Simulation summary

DFT (PBEsol) gives Sc6In2BN (space group P4/mmm) a bulk modulus of 97 GPa. hybrid DFT (HSE06) predicts that nickel germanide (space group C2/m) (+1% biaxial strain parallel to (001)) has a calculated energy band gap of 0.00 eV. PET-OMat-S (machine-learned potential) gives TiCoNi2Al4 (space group P4/mmm) a minimum optical phonon frequency ω_min at the Γ point (imaginary modes negative) of 95.52 cm^-1. DFT (r2SCAN) gives SrSnTi2O6 (space group R3) (under an applied pressure of 4 GPa) an average volume per atom of 13.6 Å³ per atom. PBEsol+SOC predicts that TiNi6Al (space group Pmm2) has an electronic DOS in a window of about ±0.2 eV centered on the Fermi energy of 0.805 states/eV per atom. DFT (PBEsol) gives Y4Pt4GaSn (space group P4/mbm) an average volume per atom of 20.9 Å³ per atom. SevenNet-l3i5 (machine-learned potential) gives Co2NbGe2 (space group P4/mbm) a minimum optical phonon frequency ω_min at the Γ point (imaginary modes negative) of 35.68 cm^-1. DFT (PBEsol) predicts that AgVF6 (space group R-3) has a formation energy from the elements of -2.33 eV/atom. MACE-MPA-0 (machine-learned potential) predicts that ordered Sn0.5Ge0.5Se2 (space group P-42c) has a bulk modulus of 18 GPa. SCAN+rVV10 gives GaBN2 (space group P-4m2) (+1% uniaxial deformation along [110]) (remark: doubtful: the result may have an error that comes from the set-up or the analysis) an electron effective mass m* of 0.46 m0. DD-RSH-CAM gives VNO5 (space group P4/nmm) a calculated energy band gap of 4.19 eV. r2SCAN+rVV10 predicts that IrMo4Al5 (space group P4/mmm) has an average volume per atom of 14.9 Å³ per atom.